Calculated properties

[r2SCAN meta-GGA] amorphous InGaZnO4, O atom (bonded to 2 In and 2 Zn; 2.95 Å from the defect) at interstitial H (charge -1; as a hydroxyl; nearest metals Zn at 2.4 Å, Ga at 2.4 Å, Zn at 2.7 Å, In at 3.1 Å and In at 3.3 Å) (remark: not checked against measurements; a learned potential made the glass; metals trap two of the electrons, and in HSE06 such forms are almost never as stable as charge +1; includes a lasting rearrangement of the glass; without the cell's charged background, about 0.2 eV higher per unit of positive charge; with the core hole its sign may differ): initial-state O 1s binding-energy shift (relative to its element's mean in the defect-free film) = -0.08 eV, initial-state O 1s binding-energy shift (relative to the same atom without the defect) = -0.44 eV